r2SCAN+rVV10 gives CaN$_2$Sn (No. 122) a formation energy per atom of -0.62 eV per atom.
r2SCAN+rVV10 predicts that ScMnInBi3 (C2/m) has a formation energy per atom of -0.13 eV per atom.
r2SCAN+rVV10 gives LaNi2Au3Sb4 (Pc) a formation energy per atom of -0.41 eV per atom.
r2SCAN+U gives FeO$_5$RuSc (No. 14) a formation energy per atom of -2.19 eV per atom.
r2SCAN meta-GGA gives CuIn2Ge2N5 (Cmc21) a formation energy per atom of -0.06 eV per atom.
r2SCAN meta-GGA gives MnGaSi (Fdd2) (no spin) a formation energy per atom of -0.03 eV per atom.
r2SCAN+rVV10 gives Mg$_2$Se$_5$W (No. 187) a formation energy per atom of -0.69 eV per atom.
r2SCAN+rVV10 gives CoInIrS$_4$ (No. 91) a formation energy per atom of -0.60 eV per atom.
r2SCAN meta-GGA gives Mn$_5$NiSi$_6$ (No. 4) a formation energy per atom of -0.34 eV per atom.
r2SCAN+rVV10 predicts that CuGaGeP$_3$ (No. 17) has a formation energy per atom of -0.23 eV per atom.
r2SCAN meta-GGA predicts that Mg$_3$MoN$_4$ (No. 12) has a formation energy per atom of -0.87 eV per atom.
r2SCAN+rVV10 predicts that CuO$_7$TaW (No. 4) has a formation energy per atom of -2.16 eV per atom.
r2SCAN+rVV10 gives Sb$_4$ScTi$_3$ (No. 146) a formation energy per atom of -0.62 eV per atom.
r2SCAN meta-GGA predicts that Al$_2$Co$_2$Si (No. 116) has a formation energy per atom of -0.30 eV per atom.
r2SCAN+rVV10 predicts that AuGeSe3 (P4/nmm) has a formation energy per atom of -0.03 eV per atom.
r2SCAN meta-GGA predicts that CoLiN (No. 62) has a formation energy per atom of -0.26 eV per atom.
r2SCAN meta-GGA predicts that C$_3$N$_4$Ti$_8$ (No. 12) has a formation energy per atom of -1.50 eV per atom.
r2SCAN+rVV10 gives Ba3Mn4Zn4As4Te5 (I-4m2) a formation energy per atom of -0.85 eV per atom.
r2SCAN+U gives Ca$_4$O$_5$Ti (No. 63) a formation energy per atom of -3.09 eV per atom.
r2SCAN meta-GGA predicts that Co4NiRh (P-6) has a formation energy per atom of 0.00 eV per atom.
r2SCAN meta-GGA predicts that CMo$_4$Ta (No. 129) has a formation energy per atom of -0.23 eV per atom.
r2SCAN+rVV10 gives MnNb$_2$S$_6$Ta (No. 182) a formation energy per atom of -1.32 eV per atom.
r2SCAN+U gives Fe$_2$O$_5$Sr (No. 26) a formation energy per atom of -1.65 eV per atom.
r2SCAN meta-GGA predicts that CaBi2SiO6 (Cc) has a formation energy per atom of -2.27 eV per atom.
r2SCAN meta-GGA gives InO$_5$RuSr (No. 14) a formation energy per atom of -1.81 eV per atom.
r2SCAN+rVV10 predicts that Zr2AlSb2 (P21) has a formation energy per atom of -0.68 eV per atom.
r2SCAN meta-GGA predicts that Ba3BiSnO4 (Pmmn) has a formation energy per atom of -2.16 eV per atom.
r2SCAN+U predicts that Co$_2$GeO$_5$ (No. 15) has a formation energy per atom of -1.40 eV per atom.
r2SCAN meta-GGA gives BeCaMnP$_2$ (No. 129) a formation energy per atom of -0.82 eV per atom.
r2SCAN meta-GGA gives As$_6$CoFe$_5$Li$_6$ (No. 21) a formation energy per atom of -0.48 eV per atom.
r2SCAN meta-GGA gives AsCs$_3$F$_9$InMn$_3$ (No. 21) a formation energy per atom of -2.60 eV per atom.
r2SCAN meta-GGA predicts that NaAtF6 (R-3) has a formation energy per atom of -2.17 eV per atom.